Simulation summary

Q: What does PBE give for the (001) face of monoclinic Ta$_{3}$Ge$_{5}$Si (space group C2) (thickness t = 6.8 Å)?
A: The mean distance to the nearest neighbour is 2.661 Å, the distance between the film's outermost nuclei is 4.895 Å and the shortest distance between two atoms is 2.554 Å.

Q: What does PBE give for the (100) surface of MnFeNi2 (space group I-4m2) (3.6 Å film)?
A: The mean distance to the nearest neighbour is 2.392 Å, the distance between the film's outermost nuclei is 2.545 Å and the shortest distance between two atoms is 2.363 Å.

Q: What does PBE give for the (10$\bar{1}$0) face of cinnabar HgTe (space group P3$_{1}$21) (thickness t = 5.5 Å)?
A: The mean distance to the nearest neighbour is 2.895 Å, the distance between the film's outermost nuclei is 5.007 Å and the shortest distance between two atoms is 2.797 Å.

Q: What does PBE give for the (11$\bar{2}$0) face of rhombohedral Ge$_{5}$Si$_{2}$C$_{3}$ (space group R3m) (thickness t = 3.5 Å)?
A: The mean distance to the nearest neighbour is 1.950 Å, the distance between the film's outermost nuclei is 3.549 Å and the shortest distance between two atoms is 1.781 Å.

Q: What does r2SCAN give for the (100) surface of Zn4Se2TeS (space group I-42m) (14.2 Å film)?
A: The mean distance to the nearest neighbour is 2.361 Å, the distance between the film's outermost nuclei is 12.11 Å and the shortest distance between two atoms is 2.191 Å.

Task: estimate the PBEsol result for the (11$\bar{2}$0) face of rhombohedral CaSrF$_{4}$ (space group R$\bar{3}$m) (thickness t = 4.0 Å).
Answer: mean distance to the nearest neighbour 2.271 Å, distance between the film's outermost nuclei 2.187 Å and shortest distance between two atoms 2.229 Å

Q: What does PBE give for the (11$\bar{2}$0) face of trigonal GaAlN$_{2}$ (space group P3m1) (thickness t = 7.9 Å)?
A: The mean distance to the nearest neighbour is 1.872 Å, the distance between the film's outermost nuclei is 6.459 Å and the shortest distance between two atoms is 1.803 Å.

Task: estimate the PBE+D3(BJ) result for a 2D sheet of monoclinic SnGeSe$_{4}$ (space group P2/m) (2L).
Answer: mean distance to the nearest neighbour 2.613 Å, height between the outermost atoms 9.101 Å and mean spacing of the layers 5.952 Å

Task: estimate the PBEsol result for the (100) surface of TiGeO4 (space group Cmmm) (9.6 Å film).
Answer: mean distance to the nearest neighbour 1.858 Å, distance between the film's outermost nuclei 8.787 Å and shortest distance between two atoms 1.810 Å

Task: estimate the r²SCAN+D3(BJ) result for a 2D sheet of tetragonal ZnI$_{2}$ (space group P4$_{2}$/nmc) (1 layer thick).
Answer: mean distance to the nearest neighbour 2.625 Å, height between the outermost atoms 3.222 Å and lattice constant a 4.144 Å

Task: estimate the PBEsol result for the (11-20) surface of TlBiSeTe (space group R3m) (6.6 Å film).
Answer: mean distance to the nearest neighbour 2.836 Å, distance between the film's outermost nuclei 4.499 Å and shortest distance between two atoms 2.777 Å

Task: estimate the PBEsol result for the (11$\bar{2}$0) face of trigonal CSi$_{2}$ (space group P3m1) (thickness t = 6.4 Å).
Answer: mean distance to the nearest neighbour 1.918 Å, distance between the film's outermost nuclei 6.259 Å and shortest distance between two atoms 1.793 Å

Task: estimate the PBE result for the (010) face of monoclinic BiSbSeTe$_{2}$ (space group Cm) (thickness t = 8.5 Å).
Answer: mean distance to the nearest neighbour 2.769 Å, distance between the film's outermost nuclei 11.43 Å and shortest distance between two atoms 2.591 Å

Q: What does PBE give for the (110) face of tetragonal BaHfZn$_{2}$ (space group P4/mmm) (thickness t = 7.5 Å)?
A: The mean distance to the nearest neighbour is 2.950 Å, the distance between the film's outermost nuclei is 6.338 Å and the shortest distance between two atoms is 2.754 Å.

Task: estimate the PBE result for the (010) surface of GeSc2SeTe3 (space group Imm2) (8.8 Å film).
Answer: mean distance to the nearest neighbour 2.723 Å, distance between the film's outermost nuclei 6.388 Å and shortest distance between two atoms 2.594 Å

Q: What does PBE give for the (110) face of L10 NiZn (space group P4/mmm) (thickness t = 9.6 Å)?
A: The mean distance to the nearest neighbour is 2.493 Å, the distance between the film's outermost nuclei is 7.879 Å and the shortest distance between two atoms is 2.443 Å.

Task: estimate the PBE result for the (10$\bar{1}$0) face of 4H-Ag (thickness t = 5.1 Å).
Answer: mean distance to the nearest neighbour 2.865 Å, distance between the film's outermost nuclei 3.534 Å and shortest distance between two atoms 2.856 Å

Q: What does PBEsol give for the (010) face of monoclinic GeSi$_{2}$N$_{4}$ (space group P2$_{1}$/m) (thickness t = 5.9 Å)?
A: The mean distance to the nearest neighbour is 1.692 Å, the distance between the film's outermost nuclei is 4.954 Å and the shortest distance between two atoms is 1.613 Å.

Q: What does PBEsol give for the (10-10) surface of wurtzite AlAs (space group P63mc) (13.9 Å film)?
A: The mean distance to the nearest neighbour is 2.433 Å, the distance between the film's outermost nuclei is 12.10 Å and the shortest distance between two atoms is 2.362 Å.

Task: estimate the PBEsol result for the (110) face of cubic MnFe (space group Pm$\bar{3}$m) (thickness t = 3.9 Å) (remark: doubtful).
Answer: mean distance to the nearest neighbour 2.417 Å, distance between the film's outermost nuclei 2.475 Å and shortest distance between two atoms 2.417 Å

Task: estimate the PBEsol result for the (11$\bar{2}$0) face of rhombohedral Y$_{2}$ScAlN$_{4}$ (space group R3m) (thickness t = 6.5 Å).
Answer: mean distance to the nearest neighbour 2.059 Å, distance between the film's outermost nuclei 5.168 Å and shortest distance between two atoms 1.873 Å

Task: estimate the PBEsol result for the (110) face of cubic MnZn (space group Pm$\bar{3}$m) (thickness t = 12.5 Å).
Answer: mean distance to the nearest neighbour 2.548 Å, distance between the film's outermost nuclei 10.74 Å and shortest distance between two atoms 2.538 Å

Q: What does r2SCAN give for the (001) face of wolframite-type InNbO$_{4}$ (thickness t = 5.1 Å)?
A: The mean distance to the nearest neighbour is 1.907 Å, the distance between the film's outermost nuclei is 4.258 Å and the shortest distance between two atoms is 1.804 Å.

Q: What does PBEsol give for the (001) face of monoclinic AuSn$_{2}$Sb$_{2}$ (space group C2/c) (thickness t = 9.8 Å)?
A: The mean distance to the nearest neighbour is 2.759 Å, the distance between the film's outermost nuclei is 8.370 Å and the shortest distance between two atoms is 2.749 Å.

Q: What does PBEsol give for the (100) surface of TaWMo (space group Fmm2) (7.9 Å film)?
A: The mean distance to the nearest neighbour is 2.605 Å, the distance between the film's outermost nuclei is 6.350 Å and the shortest distance between two atoms is 2.535 Å.

Task: estimate the PBE result for the (010) face of monoclinic PdNiGe$_{2}$ (space group P2$_{1}$/m) (thickness t = 3.6 Å).
Answer: mean distance to the nearest neighbour 2.379 Å, distance between the film's outermost nuclei 2.968 Å and shortest distance between two atoms 2.326 Å

Q: What does PBEsol give for the (11$\bar{2}$0) face of trigonal Mo$_{2}$Co$_{2}$NiSi$_{4}$ (space group P3m1) (thickness t = 5.6 Å)?
A: The mean distance to the nearest neighbour is 2.292 Å, the distance between the film's outermost nuclei is 4.084 Å and the shortest distance between two atoms is 2.177 Å.

Task: estimate the PBEsol result for the (110) face of tetragonal Sc$_{3}$Al$_{2}$N$_{5}$ (space group I4/mmm) (thickness t = 4.3 Å).
Answer: mean distance to the nearest neighbour 2.046 Å, distance between the film's outermost nuclei 2.268 Å and shortest distance between two atoms 1.940 Å

Q: What does PBE give for the (11$\bar{2}$0) face of trigonal Ga$_{2}$AsSb (space group P3m1) (thickness t = 4.2 Å)?
A: The mean distance to the nearest neighbour is 2.487 Å, the distance between the film's outermost nuclei is 2.914 Å and the shortest distance between two atoms is 2.435 Å.

Q: What does PBE give for the (100) surface of TiMo3CN (space group Imm2) (8.5 Å film)?
A: The mean distance to the nearest neighbour is 2.059 Å, the distance between the film's outermost nuclei is 6.671 Å and the shortest distance between two atoms is 1.989 Å.

Q: What does PBE give for the (010) face of orthorhombic TaWO$_{4}$ (space group Cmmm) (thickness t = 7.1 Å)?
A: The mean distance to the nearest neighbour is 1.969 Å, the distance between the film's outermost nuclei is 6.980 Å and the shortest distance between two atoms is 1.887 Å.

Task: estimate the PBE+D3(BJ) result for a 2D sheet of rhombohedral MoSeTe (space group R3m) (4L).
Answer: mean distance to the nearest neighbour 2.595 Å, height between the outermost atoms 23.28 Å and mean spacing of the layers 6.597 Å